cuprite (dicopper oxide), complex of a Cl substitutional on O and a Cl substitutional on O, q = -2
functional: r²SCAN
remark: such values missed their lab check, which had only other elements
initial-state chemical shift of the copper 2p binding energy, referenced to the perfect lattice, for the atom with the higher value of 2 distinct kinds lying 4.8 Å from the centre of the defect: -1.02 eV